Relaxed structures from a DFT study of a free-standing 0.64 nm thick (110) film of AuAl2 (Fm-3m); 3 atomic layers

They can include metastable forms, forms that only their symmetry keeps from distorting, and reference structures, such as a clean host or a free molecule. Many lattices were held, and may come from another functional.

A film (6 Al and 3 Au atoms), relaxed in PBEsol:
9
Lattice="4.2457 0 0 0 6.0043 0 0 0 19.2" pbc="T T F"
Al 0 1.491 7.456
Au 2.123 3.002 7.508
Al 0 4.513 7.456
Au 0 0 9.6
Al 2.123 1.501 9.6
Al 2.123 4.503 9.6
Al 0 1.491 11.744
Au 2.123 3.002 11.692
Al 0 4.513 11.744

A film (6 Al and 3 Au atoms), relaxed in r2SCAN:
9
Lattice="4.2457 0 0 0 6.0043 0 0 0 19.2" pbc="T T F"
Al 0 1.507 7.467
Au 2.123 3.002 7.535
Al 0 4.497 7.467
Au 0 0 9.6
Al 2.123 1.49 9.6
Al 2.123 4.514 9.6
Al 0 1.507 11.733
Au 2.123 3.002 11.665
Al 0 4.497 11.733
